Simulation summary

Q: What does ωB97M-V/SMD//B3LYP-D4 with no outer waters give for [In(C6H4O2)(H2O)4]⁺(aq) (octahedral, singlet, ligand bound by 2 phenolic O; ligand, in any protonation state: catecholate)?
A: The Wiberg bond order from In to the ligand's phenolic O is 0.47, the lowest In–OH2 Wiberg bond index is 0.27 and the maximum indium–water bond order (Wiberg) is 0.30.